First-principles data

Formula  Case  Functional  Remark  ε11^S (static, ⊥ c)  Static k value along c at fixed strain
wurtzite-type Ga₀.₇₅Sc₀.₂₅N with aluminum substituted on 50% of the cation sites  relaxed lattice parameters and positions (zero stress), one Al₂₄Sc₁₂Ga₁₂N₄₈ SQS, no configurational averaging  DFT-LDA  not checked against measurements  9.83  12.71
wurtzite-type Ga₀.₇₅Sc₀.₂₅N with boron substituted on 2.08% of the cation sites  relaxed lattice parameters and positions (zero stress), one Ga₃₅Sc₁₂BN₄₈ SQS, no configurational averaging  HSE06 hybrid DFT  not checked against measurements  10.16  12.35
wurtzite GaN co-doped with Ca (8.33% of cation sites) and Hf (8.33% of cation sites)  relaxed lattice parameters and positions (zero stress), one Ga₄₀Ca₄Hf₄N₄₈ SQS, no configurational averaging  r²SCAN+rVV10  not checked against measurements  10.30  12.24
wurtzite AlN co-doped with Ca (33.3% of cation sites) and V (16.7% of cation sites)  relaxed lattice parameters and positions (zero stress), one Al₂₄Ca₁₆V₈N₄₈ SQS, no configurational averaging  r²SCAN+rVV10  -  13.70  13.98
wurtzite-type Al₀.₆₇Sc₀.₃₃N with yttrium substituted on 16.7% of the cation sites  relaxed lattice parameters and positions (zero stress), one Al₂₄Sc₁₆Y₈N₄₈ SQS, no configurational averaging  DFT-LDA  -  11.05  17.14
wurtzite Al0.67Sc0.33N with Lu on 8.33% of the cation sites  stress-free, one quasi-random Al28Sc16Lu4N48 cell  DFT-LDA  -  10.20  14.68
wurtzite Al₀.₇₅Sc₀.₂₅N:C,O (2.08% C and 2.08% O on an anion-site basis)  relaxed lattice parameters and positions (zero stress), one Al₃₆Sc₁₂CN₄₆O SQS, no configurational averaging  r2SCAN meta-GGA  -  9.10  12.85
wurtzite GaN with Zn on 16.7% of the cation sites and Ti on 16.7% of the cation sites  stress-free, one quasi-random Ga32Zn8Ti8N48 cell  r²SCAN+rVV10  not checked against measurements  11.36  13.14
wurtzite GaN with Lu on 16.7% of the cation sites  (0001) film at -1% biaxial strain, one quasi-random Ga40Lu8N48 cell  r²SCAN+rVV10  not checked against measurements  9.85  11.36
wurtzite-type GaN with scandium substituted on 33.3% of the cation sites  (0001) thin film under -3% biaxial strain, one quasirandom Ga₃₂Sc₁₆N₄₈ supercell  r²SCAN+rVV10  not checked against measurements  10.23  11.70
wurtzite ZnO co-doped with Na (25% of cation sites) and Ga (25% of cation sites)  relaxed lattice parameters and positions (zero stress), one Zn₂₄Na₁₂Ga₁₂O₄₈ SQS, no configurational averaging  r²SCAN+rVV10  not checked against measurements; the gap is narrow, which makes responses unsure  8.92  9.18
wurtzite AlN with B on 25% of the cation sites  stress-free, one quasi-random Al36B12N48 cell  DFT (PBEsol)  -  9.09  12.54
wurtzite Al0.75Sc0.25N with Be on 6.25% of the cation sites and compensating vacancies on 2.08% of the N sites  stress-free, one quasi-random Al33Sc12Be3N47 cell  DFT (PBEsol)  -  9.92  12.57
wurtzite ZnO with Sr on 4.17% of the cation sites  stress-free, one quasi-random Zn46Sr2O48 cell  r²SCAN+rVV10  not checked against measurements  8.77  9.65
wurtzite-type AlN with boron substituted on 8.33% of the cation sites  (0001) thin film under +2% biaxial strain, one quasirandom Al₄₄B₄N₄₈ supercell  r²SCAN+rVV10  not checked against measurements  8.69  9.93
wurtzite AlN co-doped with Mg (16.7% of cation sites) and Ti (16.7% of cation sites)  (0001) thin film under -2% biaxial strain, one quasirandom Al₃₂Mg₈Ti₈N₄₈ supercell  DFT-LDA  not checked against measurements  9.54  11.47
wurtzite GaN co-doped with Mg (16.7% of cation sites) and Ge (16.7% of cation sites)  relaxed lattice parameters and positions (zero stress), one Ga₃₂Mg₈Ge₈N₄₈ SQS, no configurational averaging  DFT (PBEsol)  not checked against measurements  10.29  11.34
wurtzite ZnO co-doped with Li (8.33% of cation sites) and In (8.33% of cation sites)  relaxed lattice parameters and positions (zero stress), one Zn₄₀Li₄In₄O₄₈ SQS, no configurational averaging  DFT (PBEsol)  not checked against measurements; the gap is narrow, which makes responses unsure  10.58  12.34